First-principles data

crystal & space group & functional & remark & ΔH$_{f}$ [eV per atom] \\
\hline
BSe & Fmm2 & vdW-DF3-opt2 & doubtful: it includes the strain energy of another functional's geometry & -0.16 \\
GaB$_{3}$N$_{4}$ & Pm & PBEsol & - & -0.82 \\
InAl$_{3}$P$_{3}$Sb & R3m & SOGGA & - & -0.23 \\
Rb$_{3}$TlIn$_{4}$Se$_{4}$ & Cm & PBEsol & - & -0.66 \\
Ti$_{3}$Ir$_{2}$PtAl$_{3}$ & P$\bar{6}$2m & TM & - & -0.84 \\
C2GeSi7 & Imm2 & MS2 & doubtful: it includes the strain energy of another functional's geometry & 0.31 \\
Ta$_{4}$Co$_{3}$ & P6/mmm & optB86b-vdW & - & -0.20 \\
SnGe$_{3}$Te$_{4}$ & Pm$\bar{3}$m & r2SCAN & - & -0.04 \\
Ba2RhVO6 & Fm-3m & r2SCAN & - & -2.51 \\
Ga$_{2}$AlPBi$_{2}$ & Imm2 & PET-OMAD-S (machine-learned potential) & - & -0.03 \\
Sb4S2Te3Se & Pm & rVV10 & - & -0.24 \\
Pd$_{2}$AuZn$_{6}$ & P$\bar{6}$2m & r2SCAN & - & -0.30 \\